HSE run on Ta₃TiCr₂Pt₂ (I4mm), lattice parameters set to Ta₃TiMo₂Pt₂ values finished: density of states N(E) averaged over approximately EF ± 0.2 eV = 0.573 states/eV per atom
GGA-PBEsol run on CuCoAl₂ (P4/mmm) finished: density of states N(E) averaged over approximately EF ± 0.2 eV = 0.523 states/eV per atom, average electron speed at the Fermi level = 4.716 10⁵ m/s, G_VRH = 72.41 GPa, modulus of elasticity (Hill average) = 189.1 GPa, second-order elastic constant C11 = 298.8 GPa, second-order elastic constant C12 = 52.05 GPa
r²SCAN run on Ag4Mg5In (P4/mmm) finished: density of states N(E) averaged over approximately EF ± 0.2 eV = 0.271 states/eV per atom
GGA-PBEsol run on PdCu₂Te₆ (P3̄1m), under biaxial strain of +1% in the (0001) plane finished: density of states N(E) averaged over approximately EF ± 0.2 eV = 0.516 states/eV per atom, energy relative to the unstrained structure = 1.479 meV per atom, average in-plane stress (σxx + σyy)/2 (tensile > 0) = 1.078 GPa
r²SCAN run on BaLuCuCoO₅ (P4mm) finished: density of states N(E) averaged over approximately EF ± 0.2 eV = 0.244 states/eV per atom, spin polarization P close to the Fermi level = -34.61 %, maximum atom-resolved spin moment = 2.888 μB
BEEF-vdW run on TiPt7 (I4/mmm) finished: density of states N(E) averaged over approximately EF ± 0.2 eV = 0.968 states/eV per atom
HSE run on Al₂B₂N₃As (P3m1), lattice parameters set to Ga₂B₂N₃As values finished: density of states N(E) averaged over approximately EF ± 0.2 eV = 0.096 states/eV per atom
GGA-PBEsol run on GeNi₆Ga (P4/mmm) finished: density of states N(E) averaged over approximately EF ± 0.2 eV = 0.936 states/eV per atom, spin polarization P close to the Fermi level = -27.45 %, maximum atom-resolved spin moment = 0.168 μB
optB88-vdW run on ordered MnCo₂Si₀.₅Ge₀.₅ (P4/mmm) finished: density of states N(E) averaged over approximately EF ± 0.2 eV = 0.301 states/eV per atom, spin polarization P close to the Fermi level = 97.06 %, maximum atom-resolved spin moment = 3.040 μB
GGA-PBEsol run on Sn₄CGe₃ (P3m1), [0001]–[11̄00] shear strain: +5.4% finished: density of states N(E) averaged over approximately EF ± 0.2 eV = 0.271 states/eV per atom, energy relative to the unstrained structure = 5.628 meV per atom, shear stress τ = 1.327 GPa
PBEsol+SOC run on CaIr₅ (P6/mmm), lattice parameters set to CaCo₅ values finished: density of states N(E) averaged over approximately EF ± 0.2 eV = 0.942 states/eV per atom
r²SCAN run on Sr₂Ni₃Ag₄ (Fmmm) finished: density of states N(E) averaged over approximately EF ± 0.2 eV = 0.442 states/eV per atom